Computed values

Crystal	Space group	Case	Theory	Remark	Result
MgO	Fm-3m	Ga on Mg's site next to Ga on Mg's site, charge 0, atom: Ga with 6 O at 2.00 to 2.09 Å, part of the defect	r²SCAN	-	Bader charge of Ga (ground state) 1.90 e
In at the coincidence interface of Mo(110) with bcc Ta(110)	-	one solute atom per 0.63 nm², matched at 9:8 surface cells, rotated by 19.5°, Ta strained by 1.1% and 1.1%	PBEsol	the same calculation in r2SCAN missed its lab check; an idealized interface, with no sites tried inside the Ta; an atom of the conductor has entered the other material	Rice-Wang change in the work of separation per solute atom (negative if embrittling) (solute on the Mo fracture surface) -2.83 eV
fluorinated monoclinic HfO2(001) with 7.6 × 10¹⁴ bridging F atoms/cm²	-	surface Hf atom (bonded to 4 O and 2 F, and to Cl of the adsorbate; 1.1 Å below the adsorbate-free surface's top heavy atom) beside reacted SiCl4 (split into Cl3Si (on Hf and O) and Cl (on Hf)), surface coverage 0.95 nm⁻²	r2SCAN ΔSCF on r2SCAN+rVV10 geometries	its lab check passed, but had no case like this; one of several forms of this termination; the surface is metastable, as it has a lower form; its calibration, in a metal, may not carry over; other products may be lower; less sure for a transition metal in a compound	core-level Hf 4f7/2 binding energy (from the vacuum level of the adsorbate-free surface, calibrated to one measured line) 22.66 eV
reconstructed α-cristobalite SiO2(101) with NH2, after adsorbing 0.6 HF per nm²	-	surface unit cell of 1.63 nm²	rev-vdW-DF2//r2SCAN+rVV10	the surface is metastable, as it has a lower form	shift of the vacuum level from the unmodified surface (against the potential deep in the slab) 0.19 eV
TiCl4 adsorbed on Si-terminated C54-TiSi2(111) precovered with 8.8 CH3 per nm²	-	1.36 nm² cell	RPBE//rev-vdW-DF2	may include a further rebuilding of the surface; a rough estimate, and no saddle; the path's top lies elsewhere	energy to press the molecule through the layer, relative to the gas 3.02 eV
non-crystalline Ga-Zn oxide of metal composition Ga:Zn = 1:5	-	Zn atom (bonded to 5 O at 2.01 to 2.47 Å), pristine, quenched model 6	r2SCAN with semicore states	such values missed their lab check; a learned potential made the glass	quadrupole coupling C_Q of ⁶⁷Zn -17.5 MHz
Re-substituted 2H-MoS2 (P63/mmc, 4.17% of Mo replaced, N_Re = 7.7×10²⁰ cm⁻³)	-	non-SOC calculation, bulk layered phase, ordered array of charge-neutral dopants, undoped lattice constants from r2SCAN+rVV10	TASK on r2SCAN+rVV10 geometries	not checked against measurements	band velocity relative to the undoped band's (corrected for the array's band folding, at the Fermi surface) 1.04; spectral weight kept by the unfolded band (at the Fermi surface) 83 %; share of the band on Re (at the Fermi surface) 3.0 %; share of the band on the replaced atom before doping (at the Fermi surface) 2.9 %
CaMgSi2O6 in the amorphous state	-	one Ar atom, at one cell's bottleneck, in a ring of 1 Ca, 2 Mg, 3 Si and 6 O atoms, centred 1.12 Å from the nearest atom of the undisturbed glass, closest contact Ar to O 2.60 Å, at the transition state	r2SCAN+rVV10	a learned potential made the glass; bonds of the glass change	Bader charge of Ar -0.02 e; largest displacement of an atom of the glass 1.61 Å; strain energy of the glass 1.50 eV
cubic Sc2O3	Ia-3	Zr on Sc's site, on the Sc site with 6 O neighbours at a mean 2.12 Å, net spin 0 μB at charge +1 and 1 μB at charge 0	HSE06	one charge is never the lowest (negative U); from an extrapolated curve; such values missed their lab check	relaxation energy (charge 0, from the geometry of charge +1) 1.20 eV; Huang Rhys factor (charge 0, from the geometry of charge +1) 27
MoP bound to the (001) face of β-Mo2N terminated by both molybdenum and nitrogen	-	-	optB88-vdW//rev-vdW-DF2	the same calculation in rev-vdW-DF2 missed its lab check	formation energy (against Mo(s), PH3(g) and H2(g)) -0.51 eV
CoSi2	Fm-3m	cleavage through a sheet of Se on Si sites in the (111) plane, fluorite-type structure, 2.05 Se per nm² or 1 per 4 primitive cells of the plane, neutral cell, cut between atomic planes 1.53 Å apart, with Si outermost on both sides	r²SCAN	-	traction (at a rigid opening of 0.25 Å) 22.6 GPa; traction (at a rigid opening of 0.45 Å) 25.4 GPa; traction (at a rigid opening of 0.65 Å) 23.3 GPa; traction (at a rigid opening of 0.9 Å) 17.7 GPa; traction (at a rigid opening of 1.4 Å) 6.02 GPa; traction (at a rigid opening of 2.2 Å) 1.62 GPa
hexagonal C1 W1	P-6m2, hexagonal	unsupported 1.28-nm-thick nanosheet with (0001) faces, made, conduction along [11-20] at 300 K, ordered array of 6.8 nitrogen adatoms per nm² on the upper face of 9 atomic layers ending in tungsten on both sides	r²SCAN	not checked against measurements	ballistic conductance per width 7.39 G₀/nm; ballistic conductance per cross-sectional area 0.448 ×10¹⁵ S/m²; ratio to the bulk's ballistic conductance per area 1.69; ratio to the bulk's conductivity (at the same constant relaxation time) 1.38; ratio to the clean film's ballistic conductance (along the same crystal direction) 1.14
clean anatase TiO2(101) surface	-	surface O atom (bonded to 3 Ti, and to Al of the adsorbate; 1.2 Å below the adsorbate-free surface's top heavy atom) beside the adsorbed product of the step AlMe2* → AlMe* + Me* (earlier: AlMe3 monomer dissociates at its bond to Me), surface coverage 0.86 nm⁻²	PBEsol ΔSCF on r2SCAN+rVV10 geometries	its lab check passed, but had no case like this; the product may have lower forms	core-level O 1s binding energy (from the vacuum level of the adsorbate-free surface, calibrated to one measured line) 536.26 eV; core-level O 1s binding-energy shift (relative to the substrate's own line) 0.59 eV
Ga1 N1	-	Mn incorporated on the Ga sublattice neighboring a N monovacancy (Mn_Ga–V_N), charge +2, spin 3/2, about Cs symmetry, nucleus: Ga with 4 N at 1.94 to 1.98 Å, 3.27 Å from the atom with the most spin	r2SCAN on HSE06 geometries	may be spin-contaminated; the isotropic part lacks core polarization; in a test radical the isotropic part was over 25% off the all-electron value	isotropic ⁶⁹Ga hyperfine coupling a 27.2 MHz; axial ⁶⁹Ga hyperfine coupling b (A∥ = a + 2b) 1.50 MHz
single Te atom adsorbed on a suspended 2H-WSe2 monolayer	-	-	r2SCAN+rVV10	depends on the cell's size; such values missed their lab check	transition level above valence band (+1/0) -0.28 eV; transition level below conduction band (+1/0) 1.99 eV; transition level relative to the vacuum level (+1/0) -5.63 eV
SiH3(NiPr2) on fluorinated rutile SnO2(110) (4.7 terminal F and 4.7 bridging F per nm²)	-	molecular adsorption, coverage 0.78 nm⁻²	r2SCAN+rVV10	the gap nearly closes, so it's sensitive to the cell and method; at best metastable, as a reacted form is lower in r2SCAN+rVV10	shortest bond from adsorbate Si to surface F 1.98 Å; largest change in Si-N bond length on adsorption 0.198 Å; largest change in Si-H bond length on adsorption -0.019 Å; largest change in C-N bond length on adsorption -0.016 Å
metal-insulator-metal stack (monoclinic HfO2(010), Mo(110) electrodes, O excess of 5.6 atoms/nm²)	-	N on O's site (4.5 Å into the monoclinic HfO2(010) from the electrode's outer plane; nearest its centre are N at 0.0 Å, Hf at 2.0 Å and Hf at 2.0 Å) in a stack	PBEsol on r2SCAN geometries	atoms' shifts narrowly missed their lab check; one small model of the interface	initial-state Hf 4f binding-energy shift caused by the defect (one atom 2.0 Å from the defect's centre, the lower in value of 2 sorts there) -0.61 eV; initial-state Hf 4f binding-energy shift caused by the defect (one atom 2.0 Å from the defect's centre, the higher in value of 2 sorts there) -0.52 eV; initial-state Hf 4f binding-energy shift caused by the defect (one atom 2.1 Å from the defect's centre) -0.43 eV; initial-state O 1s binding-energy shift caused by the defect (one atom 2.6 Å from the defect's centre) -0.19 eV; initial-state O 1s binding-energy shift caused by the defect (one atom 2.7 Å from the defect's centre, the lower in value of 2 sorts there) -0.20 eV; initial-state O 1s binding-energy shift caused by the defect (one atom 2.7 Å from the defect's centre, the higher in value of 2 sorts there) -0.11 eV
Te at the coincidence interface of Cu(111) with β-Si3N4(0001)	-	one solute atom per 0.50 nm², matched at 9:1 surface cells, rotated by 0°, Si3N4 strained by -0.3% and -0.3%	r²SCAN	not checked against measurements; an idealized interface, with no sites tried inside the Si3N4; the conductor would break within itself first; the fracture surfaces are metastable	free-surface segregation energy from a substitutional site in bulk Cu (negative if bound) (solute on the Cu fracture surface) -3.19 eV
4H-SiC	P6_3mc, hexagonal	Mg incorporated on the Si sublattice neighboring antisite Si on the C sublattice (Mg_Si–Si_C), 4H polytype, charge +3, spin 1/2, on the quasi-cubic site of C and the quasi-cubic site of Si, about Cs symmetry, nucleus: C with 4 Si at 1.91 to 1.93 Å and 1 Mg at 2.52 Å, 1.91 Å from the atom with the most spin, mean of 2 alike	DD-PBE0 on HSE06 geometries	-	isotropic ¹³C hyperfine coupling a 16.8 MHz; axial ¹³C hyperfine coupling b (A∥ = a + 2b) 3.34 MHz; net spin on the atom (in its Voronoi cell) 0.033 electrons
diamond (C)	-	Ge substitutional neighboring an interstitial H atom (Ge_C–H_i), total magnetic moment 0 μB for q = +1 and 1 μB for q = 0	HSE06	it has rearranged away from the named sites; the pair isn't bound at some charges; from an extrapolated curve; such barriers missed their lab check, and real ones can be far lower	classical capture barrier from the configuration-coordinate curves (electron capture at charge +1) 1.56 eV
(0001) face of β-Si3N4 bearing 6.0 NH2 and 6.0 NH per 100 Å²	-	reaction N-H* + Zr(MeCp)2Me(OMe) → N-Zr(MeCp)2(OMe)* + CH4 (first ligand exchange), 1.50 nm² surface cell	transition-state theory on HSE06-D3(BJ)//r2SCAN+rVV10	r2SCAN+rVV10 missed its lab check on barriers	log10 of the rate constant of crossing the barrier in s⁻¹ (from the adsorbed state, 100 °C) -7.8; log10 of the rate constant of crossing the barrier in s⁻¹ (from the adsorbed state, 200 °C) -3.5; log10 of the rate constant of crossing the barrier in s⁻¹ (from the adsorbed state, 300 °C) -0.7; log10 of the rate constant of crossing the barrier in s⁻¹ (from the adsorbed state, 400 °C) 1.2
gaseous Mo(NtBu)2Cl2	-	name: bis(tert-butylimido)dichloromolybdenum	G0W0@ωB97X-D3(BJ)//ωB97X-D3(BJ)	not checked against measurements	binding energy of occupied level 13 (counted from the highest, with levels of like energy grouped) 13.4 eV; binding energy of occupied level 14 (counted from the highest, with levels of like energy grouped) 14.3 eV; binding energy of occupied level 15 (counted from the highest, with levels of like energy grouped) 15.5 eV; binding energy of occupied level 16 (counted from the highest, with levels of like energy grouped) 15.7 eV; binding energy of occupied level 17 (counted from the highest, with levels of like energy grouped) 16.0 eV; binding energy of occupied level 18 (counted from the highest, with levels of like energy grouped) 18.1 eV
zinc-blende InP	F-43m	Ga on P's site, charge +4, atom: P with 4 In at 2.55 to 2.72 Å and 1 Ga at 2.70 Å, 2.7 Å from the defect	HSE06 ΔSCF on r2SCAN geometries	such values missed their lab check, which had only other elements; one k-point can split like atoms by about 0.3 eV	core-level P 2p binding-energy shift (relative to the perfect crystal) 1.21 eV
Si(NH2)2(OH)-NHSiH3 + HF reaction in water (Si–N bond breaking, silicon nitride cluster model)	-	6 added explicit waters, c(etchant) = 1 mol/L, along the associative path	ωB97M-V/C-PCM//B3LYP-D4	this method missed its lab check; the change with temperature is unreliable; probably overstates the barrier, as another protonated group would leave first; ωB97M-V's Si-N barriers are far below those from measured etch rates	log10 of the Eyring rate per bond in s⁻¹ (80 °C, 1 mol/L of etchant) 7.2